formula & space group & system & functional & remark & conduction-band effective mass [m_e] \\
\hline
Hf3S5Se & - & sheet, +1.5% biaxial strain in its plane & rev-vdW-DF2 & - & 0.45 \\
Li2TiWF12 & R-3m & +1.5% biaxial strain in the (0001) plane & PBE+D3(BJ) & doubtful & 8.62 \\